First-principles data

## Sc-Ag-Ga compound Sc3Ag2Ga4 [#12], (001) face, slab thickness = 14.5 Å
r²SCAN+rVV10 results
E_vac − E_F: 4.17 eV

## WB2 [R-3m], (11-20) surface, 11.7 Å film
r²SCAN+SOC results
E_vac − E_F: 4.47 eV

## Nb [Fd-3m], (111) surface, 6.6 Å film
HSEsol results
E_vac − E_F: 4.48 eV
observed: Nb (bcc, Im-3m): work function = 4.36 eV (single crystal, (111) face)

## TaSn3S6Se2 [#6], ultrathin sheet, 2-layer
r²SCAN-L results
remark: doubtful
E_vac − E_F: 5.31 eV